First-principles data

| Crystal | Space group | Case | Method | Remark | Result |
|---|---|---|---|---|---|
| Al2GaSb3 | Cc | (010)-oriented surface, film 6.5 angstroms in thickness | r2SCAN+D4 | - | electron affinity (EA) 4.8 eV |
| HfNiSi3 | Cmmm | (010) surface, 10.1 Å film | optPBE-vdW | - | DOS within ~0.2 eV of E_F 0.498 states/eV per atom |
| Co2Sc5 | C2/c | (001)-oriented surface, film 9.5 angstroms in thickness | DFT (LDA) | - | vacuum work function 3.5 eV |
| TaAgS2 | P63/mmc | (10-10) surface, 8.5 Å film | DFT-HSE06 | - | calculated E_g 0.0 eV |
| Ir2SrGe2 | I4/mmm | Ag replacing Ir, 1 out of 10 | DFT-r2SCAN | - | DOS within ~0.4 eV of E_F 0.363 states/eV per atom |
| Zn3Cd3S2Se4 | Pm | - | PET-OMAD-S (machine-learned potential) | - | formation energy -0.6 eV atom⁻¹ |
| Ti3V2N4 | C2/m | (001) surface, 12.4 Å film | DFT-HSE06 | doubtful: it includes the strain energy of another functional's geometry | surface energy per unit area 2.7 J m-2 |
| CoNi2Au3Sn6 | C2/m | (100) surface, 19.0 Å film | DFT-HSE06 | - | DOS within ~0.2 eV of E_F 0.420 states/eV per atom |
| Cu2Au7 | P-62m | Zn replacing Au (12-fold site), 1 out of 21 | BEEF-vdW | - | ΔE_sub -0.5 eV |
| NiAu2 | I4/mmm | Ag substituting for Au, 1 in 18 | r2SCAN+rVV10 | doubtful: it includes the strain energy of another functional's geometry | ΔE_sub 0.1 eV |
| SnPbSSe | Cm | (010)-oriented surface, film 8.5 angstroms in thickness | DFT-r2SCAN | - | surface energy per unit area 0.3 J m-2 |
| Al5P2As3 | C2 | (100)-oriented surface, film 8.8 angstroms in thickness | BEEF-vdW | - | electron affinity (EA) 4.7 eV |
| InMgPd6 | Cmmm | - | PET-OMAD-S (machine-learned potential) | - | G_VRH 46.26 GPa; VRH-averaged elastic modulus E 126.1 GPa; highest Γ-point phonon frequency of the simulation cell 259.7 cm⁻¹; energy relative to the composition-weighted average of Pd3In and Pd3Mg in their I4/mmm forms -0.019 meV atom⁻¹; ν_VRH 0.362; speed of sound (longitudinal, polycrystalline) 4.511 km/s |
| NiPtFe2 | I-4m2 | (100)-oriented surface, film 7.3 angstroms in thickness | TM | - | net magnetic moment μ 1.7 Bohr magnetons per atom |
| CoCeGeH | P4/nmm | - | DFT-r2SCAN | - | DOS within ~0.2 eV of E_F 0.976 states/eV per atom |
| scrutinyite (plumbic oxide) | - | Ni replacing Pb, 1 out of 8 | DFT-r2SCAN | - | a-axis lattice constant 4.946 Å; length of lattice vector b 5.847 Å; c lattice constant 5.378 Å; average bond length at the dopant site (6 nearest neighbors) 1.914 Å; per-atom volume change ΔV/V_0 -5.460 % |
| Ni3La2Si2 | C2/m | (001)-oriented surface, film 17.8 angstroms in thickness | HSE12 | - | vacuum work function 3.6 eV |
| Mo2Ta2C3 | C2/m | (001)-oriented surface, film 10.4 angstroms in thickness | r2SCAN+SOC | - | DOS within ~0.2 eV of E_F 0.354 states/eV per atom |
| CaBa5 | P4/mmm | - | HISS | - | DOS within ~0.4 eV of E_F 1.205 states/eV per atom |
| zircon-type LuVO4 | I41/amd | Br substituting for O, 1 in 24 | DFT-PBEsol | - | ΔE_sub 4.6 eV |
| SnIrMnTi | F-43m | - | DFT-HSE06 | - | calculated E_g 1.3 eV |
| Ir4Sr2GeSb3 | P-4m2 | neutral Sb vacancy (4-fold site), 30-atom simulation cell, with respect to the elemental phases | DFT-r2SCAN | - | formation energy 1.9 eV |
| MoWO6 | Pm | - | LAK | doubtful: it includes the strain energy of another functional's geometry | formation energy -2.2 eV atom⁻¹ |
| Zn2Cd3MgS6 | Cm | - | DFT-PBEsol | - | electron effective mass m* 0.16 mₑ |